DFT-r2SCAN gives a Zn atom (bonded to 4 O; 3.86 Å from the defect) at an O vacancy (charge +2; the missing O was bonded to 4 Zn; nearest metals Zn at 2.2 Å, Zn at 2.3 Å, Zn at 2.5 Å, Zn at 2.6 Å and Zn at 2.7 Å) in amorphous In-Ga-Zn-O (In:Ga:Zn = 1:3:6) (remark: such values missed their lab check; a learned potential made the glass) a nuclear quadrupole coupling constant C_Q of ⁶⁷Zn of 26.4 MHz and a quadrupole asymmetry parameter η of 0.05.

LAK on r2SCAN geometries predicts that a Zn atom (bonded to 4 O at 1.97 to 2.05 Å) in low-density amorphous structure of InGaZnO4 at 5.53 grams per cubic centimetre (defect-free quenched configuration #3) (remark: such values missed their lab check; a learned potential made the glass) has a nuclear quadrupole coupling constant C_Q of ⁶⁷Zn of 23.6 MHz.